DFT results

Compound & Symmetry & System & Functional & Remark & B0 [GPa] \\
\hline
L21 TiRu2Ga & - & - & GAM & - & 203 \\
Hf5CoZn4 & P4/mmm & - & r²SCAN & - & 133 \\
ZrTiSn2Se2 & No. 99 & - & GGA-PBEsol & - & 103 \\
Sc2OsPd & No. 123 & on the lattice of Sc2OsNi & GGA-PBEsol & - & 194 \\
PdAuCu2In8 & No. 139 & - & GGA-PBEsol & - & 76 \\
In3GaBSb5 & R3m & - & PET-OMat-S (machine-learned potential) & - & 43 \\
Mg2Sc6N & No. 225 & - & HSE & - & 65 \\
Ba3FeSb2O6 & P-3m1 & - & CHGNet 0.3.0 (machine-learned potential) & - & 47 \\
SrGeF6 & No. 225 & - & SevenNet-0 (machine-learned potential) & - & 51 \\
Sc4CoPt3 & No. 25 & - & MACE-MPA-0 (machine-learned potential) & doubtful: it relaxed to a cell whose proportions differ from the given one's by over 8% & 96 \\
RuPd3Ir2Si3 & No. 38 & on the lattice of RuPd3Ni2Si3 & GGA-PBEsol & - & 340 \\
ordered Sn0.2Ge0.4Si0.4 & No. 44 & - & SevenNet-0 (machine-learned potential) & - & 60 \\
Ta5V3 & P4/mmm & - & PET-OMAD-S (machine-learned potential) & - & 172 \\
Hg2Zn4SeTe5 & No. 156 & - & GGA-PBEsol & - & 48 \\
CsYO2 & No. 194 & at 10 GPa & r²SCAN & - & 131 \\
UPdAl & No. 189 & - & SevenNet-0 (machine-learned potential) & - & 100 \\
CsCdBiBr6 & P312 & - & r²SCAN & - & 12 \\
TiMoPt4Ag2 & No. 115 & - & EAM (force field) & - & 186 \\
MgLiP & P4/nmm & - & PET-OMat-S (machine-learned potential) & - & 59 \\
Bi9Se4S2 & No. 2 & - & PET-OMAD-S (machine-learned potential) & - & 46 \\
Fe5Al4Ge & No. 123 & - & r²SCAN & doubtful & 142 \\
RhPdIn2 & No. 123 & started as P4/mmm (form 2) & HSE & - & 149 \\
BaCaPt & No. 129 & - & GGA-PBEsol & - & 38 \\
Ca2SeF2 & No. 164 & on the lattice of Ca2SF2 & SevenNet-l3i5 (machine-learned potential) & - & 77 \\
Cd2InSbO6 & No. 146 & - & GGA-PBEsol & - & 156 \\
Cd3SbCl3 & Pm-3m & on the lattice of Cd3SbBr3 & PET-OMat-S (machine-learned potential) & - & 27 \\
Ni5Ag4 & No. 139 & - & EAM (force field) & - & 119 \\
MnPt2PdCo2 & No. 99 & - & rVV10 & - & 152 \\
YSi2 & No. 12 & - & PET-MAD-S 1.6 (machine-learned potential) & - & 83 \\
Hf3Pt5 & Pbam & - & PET-OMAD-S (machine-learned potential) & - & 200 \\
Fe6C3N2 & No. 166 & - & GGA-PBEsol & - & 290 \\
K2AgCl & No. 63 & - & r²SCAN & - & 15 \\